| crystal | system | functional | transition-state C–H bond length for the bond being broken [Å] | magnitude of the imaginary frequency at the transition state in the rigid-slab approximation [cm^-1] | net adsorbate charge at the transition state from Bader analysis [e] | ZPVE correction to the forward barrier height [eV] |
|---|---|---|---|---|---|---|
| reaction Ru(cymene)(chd)* → Ru(cyclo[C(CH(CH3)2)CHCHC(CH2)CHCH])(chd)* + H* on Ru(0001) precovered with 3.8 NH per nm² | 1.59 nm² cell, chd: 1,3-cyclohexadiene, cymene: p-cymene | rev-vdW-DF2 | 1.43 | 845 | -0.24 | -0.23 |